formula  case  theory  remark  ⁶⁷Zn NQCC (C_Q) [MHz]
non-crystalline InGaZnO<sub>4</sub> formed by cooling at 3 kelvin per picosecond  Zn atom (bonded to 4 O; 3.09 Å from the defect) at an O vacancy (charge +2; the missing O was bonded to 1 In and 2 Ga; nearest metals Ga at 2.4 Å, Zn at 2.7 Å, Ga at 2.7 Å, In at 2.8 Å and Zn at 2.8 Å)  HSE06 on r2SCAN geometries  such values missed their lab check; a learned potential made the glass  33.8